Simulation summary

Q: What does LDA give for the (101) surface of Hf4IrAs [P4/mcc] (4.2 Å film)?
A: The DOS within ~0.2 eV of E_F is 1.044 states/eV per atom.

Q: What does PBEsol give for intermetallic Fe3Ni4Ga [I4/mmm]?
A: The DOS within ~0.2 eV of E_F is 0.712 states/eV per atom, the spin polarization around the Fermi energy is -40.20 %, the modulus of rigidity (Hill average) is 88.94 GPa, the Hill-averaged Young's modulus is 232.6 GPa, the elastic modulus C11 is 260.0 GPa and the elastic modulus C12 is 171.1 GPa.

Task: estimate the r2SCAN result for Cd substituting for Cu in Rb2NaCuF6 [Fm-3m] (1 in 4).
Answer: computed largest energy gap near the Fermi level 4.839 eV and computed electronic gap between occupied and empty levels 0.000 eV

Task: estimate the SG4 result for Cu5NiSb2 (copper nickel antimonide) [I4/mmm].
Answer: DOS within ~0.4 eV of E_F 0.382 states/eV per atom and formation energy referenced to the Pm-3m phases of Ni3Sb and Cu3Sb 2.033 meV atom⁻¹

Q: What does LDA give for Zr3N2 (zirconium nitride) [R-3c]?
A: The DOS within ~0.4 eV of E_F is 0.499 states/eV per atom.

Task: estimate the r²SCAN+SOC result for the Sc_Y defect (next to 7 Pd) in intermetallic Y4Pd3Cu [Pmm2] (sublattice concentration 1/16).
Answer: DOS within ~0.4 eV of E_F 0.653 states/eV per atom

Q: What does MACE-MPA-0 (machine-learned potential) give for the B_Ni[0] defect in Mg2Ni3B (magnesium nickel boride) [R-3m] (24-atom cell, chemical potentials of the pure elements)?
A: The E_form is 1.00 eV.

Task: estimate the HSE06 result for CoAg [P3m1].
Answer: computed VBM–CBM gap 0.00 eV